formula, space group, functional, net magnetization [μB/atom]
YBiCr2O6, R3, r²SCAN+U, 0.0
Li2Co(PO4)F, Pnma, r²SCAN+U, 0.0
Cu2Pd3Fe, "Cmmm, orthorhombic", DFT-r2SCAN, 0.7
K2LaCeTe4, P2/m, r²SCAN+rVV10, 0.0
LaCo2Ge, P63/mmc, DFT-r2SCAN, 0.7
GaCo4La2Ge3, "P-4m2, tetragonal", DFT-r2SCAN, 0.0
Pt3Pd4Rh, "Pmm2, orthorhombic", DFT-r2SCAN, 0.5
IrMg4Y9, "P6_3/mmc, hexagonal", DFT-r2SCAN, 0.1
UPCl10, P-1, r²SCAN+rVV10, 0.1
RbCoTeO6, P312, r²SCAN+U, 0.2
MnSrN3, "Cmcm, orthorhombic", DFT-r2SCAN, 0.0
PaTlKBr6, "P-31c, trigonal", r²SCAN+rVV10, 0.1
Eu2KSi4O10F, "P2_1/c, monoclinic", DFT-r2SCAN, 0.8
ReCrPbO6, "P312, trigonal", r²SCAN+U, 0.0
Zn3MgLa2, "P-3m1, trigonal", DFT-r2SCAN, 0.0
CuPd2Ni, "P4/mmm, tetragonal", DFT-r2SCAN, 0.3
PbHgGdNa, "F-43m, cubic", DFT-r2SCAN, 0.0
BeNiCeSi2, "I-4m2, tetragonal", DFT-r2SCAN, 0.0
ZrCr3, R-3m, DFT-r2SCAN, 0.6
vanadium(IV) sulfide (VS2), "C2/m, monoclinic", r²SCAN+rVV10, 0.3
marinite Li2CoS2O8, -, r²SCAN+U, 0.0
Np2RbCl11, "Ibam, orthorhombic", r²SCAN+U, 0.0
AmRbO2, "P6_3/mmc, hexagonal", DFT-r2SCAN, 1.5
Ba2Ga, I4/mmm, r²SCAN+rVV10, 0.0